Simulation summary

compound  symmetry  case  functional  result
CsHgInF6  P312  -  r2SCAN  electron effective mass 0.75 mₑ
hexagonal zinc telluride (ZnTe)  P6₃mc  at 1 GPa  HSE06  ΔV/V_0 -1.995 %